An O atom (bonded to 3 In and 1 Zn; to 4 In and 1 Zn without the defect; 3.42 Å from the defect) at interstitial H (charge -1; as a hydroxyl; nearest metals Zn at 2.4 Å, Zn at 2.5 Å, In at 2.7 Å, In at 2.8 Å and Ga at 3.2 Å) in a-InGaZnO₄ cooled at a rate of 270 × 10¹² K/s was studied in LAK on r2SCAN geometries (remark: such values missed their lab check; a learned potential made the glass; metals trap two of the electrons, and in HSE06 such forms are almost never as stable as charge +1), where its NQCC C_Q for ¹⁷O equals 3.95 MHz.